Simulation summary

Q: What does r2SCAN+rVV10 give for adsorption system of SiH2 on hydroxylated HfO2(-111) (monoclinic phase), 2.3 terminal and 2.3 bridging OH nm^-2 (adsorbed as the whole molecule, 0.76 per square nanometre)?
A: The shortest bond from adsorbate Si to surface Hf is 2.79 Å, the shortest bond from adsorbate Si to surface O is 1.81 Å and the largest change in Si-H bond length on adsorption is -0.024 Å.